Calculated properties

Compound	Symmetry	System	experiment	Theory	Remark	Result
InSbS3	C2/m	-	-	HSE06+D3	-	electron effective mass 0.43 m₀
Mn5Si	P4/mmm	-	-	DFT-PBEsol	-	volume 11 Å3/atom
CsHg	P-1	Au replacing Hg (Au_{Hg}) (7-fold site), substituted fraction x = 1/16	-	hybrid DFT (HSE06)	-	substitution energy 0.0 eV
CsHgFCl2	P21/m	(010) surface, 6.7 Å film	-	DFT-PBEsol	doubtful: the cells may differ in a second way, such as a distortion that only some of them made, so their differences needn't come from the stated change	surface formation energy 0.1 J/m²
Ba3Sn2	P43212	(100) surface, 6.5 Å thick layer	-	vdW-DF3-opt1	-	calculated Eg 0.0 eV
Fe2Co2PtNi3	Pmm2	neutral Pt monovacancy (V_{Pt}), vs. pure elements, 32 atoms/cell	-	optPBE-vdW	doubtful: it includes the strain energy of another functional's geometry	E_form 1.8 eV
LaPd4P2	P42/mnm	neutral P-on-Pd antisite, 28-atom cell, from the pure elements	-	DFT-PBEsol	-	E_form 0.8 eV
ordered SnS1.5Te0.5	P3m1	-	-	rVV10	-	average DOS within approximately ±0.4 eV of the Fermi level 0.324 states/eV per atom
Au2AgZn	R-3m	(11-20) surface, 8.6 Å film	-	r²SCAN+SOC	doubtful: it includes the strain energy of another functional's geometry	surface formation energy 1.0 J/m²
VPd3	Pm-3m	(111) surface, 11.1 Å thick layer	-	DFT (r2SCAN)	-	total magnetic moment per atom 0.4 μB per atom
ordered Mg0.2Cd0.4Hg0.4Te	F222	Bi replacing Te (Bi_{Te}) (next to 4 Hg), substituted fraction x = 1/15	-	DFT (r2SCAN)	-	cell length a 6.532 Å; b-axis lattice constant 6.512 Å; length of lattice vector c 33.11 Å; mean dopant–neighbour distance over the 4 closest atoms 2.829 Å; lattice volume change on a per-atom basis 0.468 %
Fe3Pt6MnNi2	C2/m	-	-	DFT (r2SCAN)	not the ground state	average DOS within approximately ±0.4 eV of the Fermi level 0.646 states/eV per atom; spin polarisation of the electronic states near the Fermi level -58.29 %; Hill shear modulus 89.57 GPa; Young's modulus (Voigt–Reuss–Hill average) 236.1 GPa; largest on-site spin moment 4.045 μ_B; ΔE_mix vs. P4/mmm FePt2Ni and P4/mmm FePt2Mn 12.54 meV per atom
BiP	P2/m	neutral Bi monovacancy (V_{Bi}), simulation box of 32 atoms	-	DFT (r2SCAN)	doubtful: the result may have an error that comes from the set-up or the analysis	average nearest-neighbor outward relaxation at the defect site 0.034 Å
MnNiSTe	R3m	nanosheet, 2-layer-thick film	-	r²SCAN+rVV10	doubtful	work function Φ 4.9 eV
FrTlCl3	Fm-3m	-	-	DFT-PBEsol	-	compression modulus 20 GPa
ferroelectric LiTaO3	R3c	Ge replacing Li (Ge_{Li}), substituted fraction x = 1/8	-	DFT (r2SCAN)	-	cell length a 5.232 Å; mean dopant–neighbour distance over the 6 closest atoms 2.275 Å; lattice volume change on a per-atom basis 3.562 %
InGa3P3Sb	Pmm2	neutral Ga interstitial, 32-atom cell, from the pure elements	-	DFT (LDA)	doubtful: it includes the strain energy of another functional's geometry	E_form 2.3 eV
MoRh2Zn	P4/mmm	-	-	HSEsol	-	average DOS within approximately ±0.2 eV of the Fermi level 0.425 states/eV per atom; avg. Fermi velocity vF 7.689 10⁵ m/s
ZrTa3V8	P3m1	neutral V vacancy (site 3 of 4), 36-atom cell, from the pure elements	-	WC	doubtful: it includes the strain energy of another functional's geometry	E_form 2.7 eV
In2Al5P4As3	R3m	neutral As monovacancy (V_{As}) (site 1 of 3), simulation box of 42 atoms	-	DFT (r2SCAN)	-	largest on-site spin moment 0.136 μ_B
Rh2Al5	P63/mmc	Zn replacing Al (Zn_{Al}) (next to 8 Al and 4 Rh), substituted fraction x = 1/20	-	r²SCAN+D3(BJ)-ATM+SOC	-	average DOS within approximately ±0.4 eV of the Fermi level 0.231 states/eV per atom
PdNi2P	Cmcm	(001) surface, 9.7 Å thick layer	-	HSE03	-	average DOS within approximately ±0.2 eV of the Fermi level 0.426 states/eV per atom
Hf6PtP2	P-62m	-	-	WC	-	average DOS within approximately ±0.2 eV of the Fermi level 0.635 states/eV per atom
Ba3InS4Cl	I4/mcm	neutral Ba monovacancy (V_{Ba}) (10-fold site), simulation box of 36 atoms	-	hybrid DFT (HSE06)	doubtful: the k-mesh, or the interpolation on it, may be too coarse	calculated widest gap in the density of states around EF 3.514 eV
ordered Hf0.5Zr0.5S2	C2/c	-	-	LC-ωPBE	-	calculated Eg 6.7 eV
Pb4Sn3Se2Te5	Cm	-	-	PBEsol0	doubtful	calculated widest gap in the density of states around EF 0.904 eV; calculated electronic gap between occupied and empty levels 0.904 eV
GaS	Cmcm	-	GaS (hexagonal (lamellar), P63/mmc): density = 3.86 g/cm³	rev-vdW-DF2	-	cell length a 3.602 Å; b-axis lattice constant 6.237 Å; length of lattice vector c 15.53 Å; crystallographic density Dx 3.876 g/cm^3; mean nearest-neighbor separation 2.348 Å; average nearest-neighbor distance around S (CN = 3) 2.348 Å
Pb7SnSe3Te5	P1	neutral Se on the Pb site (Se_{Pb}) (site 5 of 7), simulation box of 32 atoms	-	hybrid DFT (HSE06)	-	calculated widest gap in the density of states around EF 0.432 eV; calculated electronic gap between occupied and empty levels 0.432 eV
AgCu2AlIn3	Amm2	-	-	PET-OMat-S (machine-learned potential)	doubtful: the cell and its end members may not have kept one structure	ΔE_mix vs. I4mm AgCu2Al4 and I4mm AgCu2In4 47.03 meV per atom
Ba2SrNBi	P2/m	Sn replacing Bi (Sn_{Bi}), substituted fraction x = 1/6	-	DFT-PBEsol	-	calculated electronic gap between occupied and empty levels 0.000 eV
Pd2AsTe	P-6m2	(11-20) surface, 9.9 Å thick layer	-	MGGAC	-	work function Φ 5.1 eV
Cs5AuAs2	R-3m	-	-	hybrid DFT (HSE06)	-	volume 41 Å3/atom